{"compound": "ordered Cd0.5Zn0.5SnSb2", "space_group": "I-4, no. 82", "system": "interstitial carbon atom", "method": "the study of a defect (r²SCAN+rVV10, against HSE06's band edges)", "formation energy of the defect with the Fermi level at mid-gap, under growth conditions that favour it [eV]": 4.50, "interstitial E_f at EF = Eg/2 (elemental chemical potential) [eV]": 4.50}
{"compound": "chalcopyrite BeSnAs2", "space_group": "I-42d, no. 122", "method": "r²SCAN+rVV10", "electron effective mass [mₑ]": 0.32}
{"compound": "TaCoNi2", "space_group": "Amm2, no. 38", "method": "r2SCAN", "modulus of elasticity in shear [GPa]": 110, "tensile modulus [GPa]": 284}
{"compound": "beta-Zr", "space_group": "Im-3m", "system": "(411) surface", "method": "r2SCAN", "remark": "perhaps lowered by a distortion", "specific surface energy [J/m2]": 1.60, "measured": "Zr (α (hcp), P63/mmc): mean surface energy 1.9 J/m²"}
{"compound": "Al5Ge", "space_group": "Cmmm", "system": "interstitial C", "method": "r2SCAN", "E_bind (single C interstitial) [eV]": -1.15, "relaxation volume Ω_rel of an interstitial carbon atom [Å3]": 6.4, "change in the cell's net magnetic moment due to a single carbon interstitial [μ_B]": 0.00}
{"compound": "PdSbTe", "space_group": "P213", "method": "r²SCAN+rVV10", "formation energy per atom [eV/atom]": -0.38}
{"compound": "CrB-type ScSi (010) surface", "space_group": "Cmcm, no. 63", "method": "r2SCAN", "workfunction [eV]": 2.58}
{"compound": "spherocobaltite (CoCO3)", "method": "r²SCAN+U", "theoretical density [g/cm^3]": 4.22, "signed distance to the hull of all other phases (positive above) [meV/atom]": -152, "measured": "density 4.13 g/cm³ (sphaerocobaltite)"}
{"compound": "LaY2Pt9", "space_group": "R-3m, no. 166", "method": "r2SCAN", "theoretical density [g/cm^3]": 15.40, "signed distance to the hull of all other phases (positive above) [meV/atom]": 13, "energy of cohesion [eV/atom]": 6.31, "DOS at the Fermi level [per eV per atom]": 0.76}
{"compound": "La2MgSnO6", "space_group": "P21/c", "method": "HSE06", "calculated Eg (direct) [eV]": 6.01}
{"compound": "Cr3Ni12Zn", "space_group": "P4/mmm, no. 123", "method": "r2SCAN", "root mean square Fermi velocity [10⁵ m/s]": 1.93, "plasma frequency along the a axis [eV]": 3.31, "b-axis plasma frequency [eV]": 3.31, "Drude plasma frequency for E ∥ c [eV]": 1.69}
{"compound": "PdCu5", "space_group": "Cmmm, no. 65", "method": "r2SCAN", "theoretical density [g/cm^3]": 9.72, "signed distance to the hull of all other phases (positive above) [meV/atom]": 2, "energy of cohesion [eV/atom]": 3.99, "DOS at the Fermi level [per eV per atom]": 0.29}
{"compound": "Ni3Cu7", "space_group": "C2/m, no. 12", "method": "r²SCAN+rVV10", "remark": "65% if the elements aren't told apart", "percentage of total facet area from the dominant form in the equilibrium morphology [%]": 33}
{"compound": "YFe6Ga6", "space_group": "Immm, no. 71", "method": "r2SCAN", "formation energy per atom [eV/atom]": -0.28}
{"compound": "PbTiS2", "space_group": "R-3m", "method": "r2SCAN", "theoretical density [g/cm^3]": 5.88, "signed distance to the hull of all other phases (positive above) [meV/atom]": 3, "DOS at the Fermi level [per eV per atom]": 0.53}
{"compound": "Mg(NO3)2", "space_group": "Pa-3, no. 205", "method": "HSE06", "calculated band gap [eV]": 6.02}
{"compound": "Mo2Co3Si Laves phase (0001) surface", "system": "spin-restricted", "method": "PBEsol", "specific surface energy [J/m2]": 2.97}
{"compound": "La2Sn2SiO9", "space_group": "C2/m, no. 12", "method": "r2SCAN", "formation energy per atom [eV/atom]": -2.84}
{"compound": "β-TaON", "method": "PBEsol", "formation energy per atom [eV/atom]": -2.04}
{"compound": "Sr4GeN4", "space_group": "C2/c, no. 15", "method": "r2SCAN", "magnetic moment [μB per atom]": 0.00}
{"compound": "Ga2AsS", "space_group": "P4/mmm, no. 123", "method": "r2SCAN", "formation energy per atom [eV/atom]": -0.31}
{"compound": "Pd2B (120) surface", "space_group": "Pnnm, no. 58", "method": "r2SCAN", "specific surface energy [J/m2]": 1.59}
{"compound": "La5AgS8", "space_group": "I-4", "system": "(211) surface", "method": "r2SCAN", "specific surface energy [J/m2]": 0.63}
{"compound": "Ag2CdGeTe3Se (10-1) surface", "space_group": "P1, no. 1", "method": "r²SCAN+rVV10", "remark": "perhaps lowered by a distortion", "specific surface energy [J/m2]": 0.39}
{"compound": "Sc2InTe4", "space_group": "Cmcm", "method": "r2SCAN", "formation energy per atom [eV/atom]": -1.07}
{"compound": "Ge15TaTe8Se8 (10-1) surface", "space_group": "P1, no. 1", "method": "r2SCAN", "specific surface energy [J/m2]": 0.17}
{"compound": "Y4Ni3Zn", "space_group": "Pmm2", "system": "(001) surface, no spin", "method": "r2SCAN", "specific surface energy [J/m2]": 0.94}
{"compound": "TiZnAl2 (101) surface", "space_group": "P4/mmm, no. 123", "method": "r²SCAN+rVV10", "workfunction [eV]": 4.15}
{"compound": "Ti7NbN8", "space_group": "Fm-3m, no. 225", "method": "r2SCAN", "modulus of elasticity in shear [GPa]": 197, "tensile modulus [GPa]": 485}
{"compound": "WNi3", "space_group": "Pmmn, no. 59", "method": "PBEsol", "magnetic moment [μB per atom]": 0.00}
{"compound": "Co2Ir", "space_group": "Cmcm, no. 63", "method": "r²SCAN+rVV10", "formation energy per atom [eV/atom]": 0.04}
{"compound": "Sb2Te2S", "space_group": "R-3m, no. 166", "method": "HSE06", "calculated Eg (direct) [eV]": 0.47}